Simulation summary

Q: What does r2SCAN-D4//ωB97X-D3(BJ) give for an intermediate of the gas-phase oxidative addition Rh(MeCp) + H2 → RhH2(MeCp) (S = 1, with both the original and the newly formed bonds) (remark: not checked against measurements)?
A: The enthalpy at 298 K relative to the separated reactants is -100.9 kJ/mol.

Task: estimate the PBE0-D3(BJ)//ωB97X-D3(BJ) result for the pre-reactive complex in the gas-phase reaction of HfI$_4$ with Si(OCH$_3$)(OSiH$_3$)$_3$ to give Hf(CH$_3$O)I$_3$ and SiI(OSiH$_3$)$_3$ (singlet; second reactant: a molecular model of a methoxy group; surface modeled: silica) (remark: not checked against measurements).
Answer: enthalpy at 298 K relative to the separated reactants -91.4 kJ/mol

Task: estimate the PBE0-D3(BJ)//ωB97X-D3(BJ) result for the product complex (PC) for the ligand exchange TaF$_5$(g) + SiH$_2$I$_2$(g) → TaF$_4$I(g) + SiH$_2$FI(g) (spin multiplicity 1) (remark: not checked against measurements).
Answer: enthalpy at 298 K relative to the separated reactants -27.5 kJ/mol

Q: What does r2SCAN-D4//ωB97X-D3(BJ) give for the encounter complex for gas-phase conversion of RuF5 and SiH2Cl2 into RuHF4 and SiHCl2F by ligand exchange (quartet) (remark: not checked against measurements)?
A: The enthalpy at 298 K relative to the separated reactants is -88.2 kJ/mol.

Q: What does r2SCAN-D4//ωB97X-D3(BJ) give for the post-reactive complex for WF6 + AlCl3 → WClF5 + AlCl2F (ligand exchange, gas phase) (singlet) (remark: not checked against measurements)?
A: The enthalpy at 298 K relative to the separated reactants is -52.2 kJ/mol.

Task: estimate the PBE0-D3(BJ)//ωB97X-D3(BJ) result for the reactant complex of the gas-phase abstraction Ru(cymene)(tmm) + OH → Ru(cyclo[C(CH(CH2)(CH3))CHCHC(CH3)CHCH])(tmm) + H2O (doublet; cymene: p-cymene, tmm: trimethylenemethane) (remark: not checked against measurements).
Answer: enthalpy at 298 K relative to the separated reactants -122.2 kJ/mol

Task: estimate the PBE0-D3(BJ)//ωB97X-D3(BJ) result for the reactant complex of the gas-phase reaction Al(CH3CH(CH3)O)(CH3)2 + cyclo[CH2SiH2CH2SiH2] → Al(CH2SiH2CH2SiH2OCH(CH3)2)(CH3)2 (singlet; second reactant: a molecular model of a carbosilane ring of two Si; surface modeled: a low-k organosilicate) (remark: not checked against measurements).
Answer: enthalpy at 298 K relative to the separated reactants -29.4 kJ/mol

Task: estimate the r2SCAN-D4//ωB97X-D3(BJ) result for the product complex of the gas-phase protolysis Cu(acac)2 + HI → Cu(acac)I + Hacac (doublet; Hacac: acetylacetone (enol), acac: acetylacetonate) (remark: not checked against measurements).
Answer: enthalpy at 298 K relative to the separated reactants -58.5 kJ/mol

Q: What does r2SCAN-D4//ωB97X-D3(BJ) give for the product complex of the gas-phase abstraction ZrF4 + SiH3 → ZrF3 + SiH3F (doublet) (remark: not checked against measurements)?
A: The enthalpy at 298 K relative to the separated reactants is 5.9 kJ/mol.

Task: estimate the ωB97M-V//ωB97X-D3(BJ) result for the product complex of the gas-phase protolysis Mo(CH2CHCH2)Cp(CO)2 + HI → Mo(CH2CHCH2)I(CO)2 + CpH (singlet) (remark: not checked against measurements).
Answer: enthalpy at 298 K relative to the separated reactants 14.2 kJ/mol

Task: estimate the PW6B95-D3(BJ)//ωB97X-D3(BJ) result for the reactant complex of the gas-phase abstraction ZrF4 + H → ZrF3 + HF (doublet) (remark: not checked against measurements).
Answer: enthalpy at 298 K relative to the separated reactants 0.6 kJ/mol

Task: estimate the ωB97M-V//ωB97X-D3(BJ) result for an intermediate of the gas-phase ligand exchange Ru(C2H5)Cp(CO)2 + AlH3 → RuH(C2H5)(CO)2 + AlH2Cp (on the singlet surface, new bonds made with the old ones still present) (remark: not checked against measurements).
Answer: enthalpy at 298 K relative to the separated reactants -68.4 kJ/mol

Task: estimate the r2SCAN-D4//ωB97X-D3(BJ) result for an intermediate of the gas-phase ligand exchange Rh(acac)(cod) + BH3 → RhH(cod) + BH2OC(CH3)(CHC(CH3)(O)) (singlet, with both the old and the new bonds; acac: acetylacetonate, cod: 1,5-cyclooctadiene) (remark: not checked against measurements).
Answer: enthalpy at 298 K relative to the separated reactants -85.9 kJ/mol

Q: What does PW6B95-D3(BJ)//ωB97X-D3(BJ) give for an intermediate of the gas-phase ligand exchange Al(C2H5)3 + Al(CH3)3 → Al(C2H5)2(CH3) + Al(C2H5)(CH3)2 (singlet, with both the old and the new bonds) (remark: not checked against measurements)?
A: The enthalpy at 298 K relative to the separated reactants is -96.9 kJ/mol.

Q: What does PW6B95-D3(BJ)//ωB97X-D3(BJ) give for the reactant complex of the gas-phase protolysis SiH3N(CH3)2 + HCOOH → SiH2(N(CH3)2)(OCHO) + H2 (spin multiplicity 1) (remark: not checked against measurements)?
A: The enthalpy at 298 K relative to the separated reactants is -31.6 kJ/mol.

Task: estimate the PBE0-D3(BJ)//ωB97X-D3(BJ) result for the product complex of the gas-phase ligand exchange TiBr4 + Al(N(CH3)2)3 → Ti(N(CH3)2)Br3 + Al(N(CH3)2)2Br (spin multiplicity 1) (remark: not checked against measurements).
Answer: enthalpy at 298 K relative to the separated reactants -180.9 kJ/mol